Computed values

Within r2SCAN+rVV10, Ba4Br3Sb (space group P2/c) is found to have a field gradient Vzz (Sb) of -2.13 ×10²¹ V/m², a field gradient's asymmetry (Sb) of 0.61, a quadrupole coupling size (Sb) of 28.0 MHz and a highest NQR line (Sb) of 7.89 MHz.
Within DFT-r2SCAN, HfNbSi (space group P4/nmm) is found to have an electrons per atom (filled shells, Hf 5d) of 3.1, a band centre from the Fermi level (filled shells, Hf 5d) of -2.09 eV, an electrons per atom (filled shells, Nb 4d) of 4.3, a band centre from the Fermi level (filled shells, Nb 4d) of -2.28 eV, an electrons per atom (filled shells, Si 3p) of 3.0 and a band centre from the Fermi level (filled shells, Si 3p) of -3.15 eV.
Within r2SCAN+rVV10 shifted to the HSE06 gap, Ba2OI2 (space group Ibam) is found to have an onset of direct absorption at 1 per μm of 4.88 eV, a computed onset above band gap of 0.86 eV, an onset of direct absorption at 10 per μm of 5.38 eV, a direct absorption at 589 nm of 0.00 per μm and an efficiency of an ideal solar cell 0.5 μm thick by direct absorption of 0.0 %.
La2Ni2Zn (space group C2/c) was studied in DFT-r2SCAN, where its absorption of a small sphere in water (400 to 700 nm) equals 14 μm²/μm³ and its absorption of a small sphere in water (700 to 1350 nm) equals 4.5 μm²/μm³.